{"formula": "GaN", "case": "Li-for-Ga substitution next to a Sc-for-Ga substitution, spin-1/2 center with charge -1 and roughly C1 symmetry", "xc": "r2SCAN on HSE06 geometries", "integrated spin density summed over all Ga sites [electrons]": -0.02, "integrated spin density summed over all Li sites [electrons]": 0.02, "integrated spin density summed over all N sites [electrons]": 1.00, "integrated spin density summed over all Sc sites [electrons]": 0.00}
{"formula": "zinc-blende GaP", "sg": "F-43m", "case": "N on P's site next to S on P's site, charge 0, spin 1/2, about Cs symmetry", "xc": "PBEsol on HSE06 geometries", "remark": "this charge is never the stable one", "integrated spin density summed over all Ga sites [electrons]": 0.52, "integrated spin density summed over all N sites [electrons]": 0.09, "integrated spin density summed over all P sites [electrons]": 0.34, "integrated spin density summed over all S sites [electrons]": 0.05}
{"formula": "monoclinic InGaZnO₄", "sg": "P2/m, No. 10", "case": "Rh-for-Ga substitution, spin-1/2 centre with charge -1 and pseudo-Cs symmetry, Ga/Zn row-ordered structure", "xc": "PBEsol on HSE06 geometries", "integrated spin density summed over all Ga sites [electrons]": 0.00, "integrated spin density summed over all In sites [electrons]": -0.01, "integrated spin density summed over all O sites [electrons]": 0.22, "integrated spin density summed over all Rh sites [electrons]": 0.74, "integrated spin density summed over all Zn sites [electrons]": 0.04}
{"formula": "ordered Hf₀.₅Zr₀.₅O₂", "sg": "Pc, No. 7", "case": "Ga-for-Hf substitution next to a Ta-for-Hf substitution, polar o-phase, (001) planes stacked Hf/Zr/Hf/Zr, q = +1, spin state S = 1/2, local symmetry ~C1", "xc": "DD-PBE0 on HSE06 geometries", "remark": "a lower, rearranged state exists", "integrated spin density summed over all Ga sites [electrons]": -0.01, "integrated spin density summed over all Hf sites [electrons]": -0.01, "integrated spin density summed over all O sites [electrons]": 1.03, "integrated spin density summed over all Ta sites [electrons]": 0.00, "integrated spin density summed over all Zr sites [electrons]": -0.01}
{"formula": "MgO", "sg": "Fm-3m", "case": "Ga on Mg's site next to Ga on Mg's site, charge +1, spin 1/2, about C2v symmetry", "xc": "PBEsol on HSE06 geometries", "remark": "this charge is never the stable one", "integrated spin density summed over all Ga sites [electrons]": 0.30, "integrated spin density summed over all Mg sites [electrons]": 0.17, "integrated spin density summed over all O sites [electrons]": 0.53}
{"formula": "monoclinic Ga₂O₃", "case": "N-for-O substitution next to Li at an interstitial site, q = +1, S = 1/2, 3-fold coordinated O site with a mean Ga–O distance of 1.87 Å, approximate C1 symmetry", "xc": "PBEsol on HSE06 geometries", "integrated spin density summed over all Ga sites [electrons]": -0.01, "integrated spin density summed over all Li sites [electrons]": 0.00, "integrated spin density summed over all N sites [electrons]": 0.80, "integrated spin density summed over all O sites [electrons]": 0.20}